{"formula": "cubic diamond (C)", "case": "Ge_C-S_C complex, charge -1, spin 1/2, about Cs symmetry", "xc": "r2SCAN on HSE06 geometries", "integrated spin density summed over all C sites [electrons]": 0.74, "integrated spin density summed over all Ge sites [electrons]": 0.01, "integrated spin density summed over all S sites [electrons]": 0.26}
{"formula": "4H-CSi", "case": "Sc_Si-V_C complex, 4H polytype, charge -2, spin 1/2, on the hexagonal site of C and the quasi-cubic site of Si, about Cs symmetry", "xc": "PBEsol on HSE06 geometries", "integrated spin density summed over all C sites [electrons]": 0.28, "integrated spin density summed over all Sc sites [electrons]": 0.20, "integrated spin density summed over all Si sites [electrons]": 0.53}
{"formula": "β-N4Si3", "case": "C_N-Mg_Si complex, charge 0, spin 1/2, on the N site with 3 Si at a mean 1.73 Å, about C1 symmetry", "xc": "HSE", "integrated spin density summed over all C sites [electrons]": 0.68, "integrated spin density summed over all Mg sites [electrons]": 0.05, "integrated spin density summed over all N sites [electrons]": 0.21, "integrated spin density summed over all Si sites [electrons]": 0.05}
{"formula": "m-HfO2", "case": "C_O-Nb_Hf complex, charge -2, spin 1/2, on the O site with 4 Hf at a mean 2.20 Å, about C1 symmetry", "xc": "DD-PBE0 on HSE06 geometries", "integrated spin density summed over all C sites [electrons]": 0.00, "integrated spin density summed over all Hf sites [electrons]": 0.07, "integrated spin density summed over all Nb sites [electrons]": 0.74, "integrated spin density summed over all O sites [electrons]": 0.18}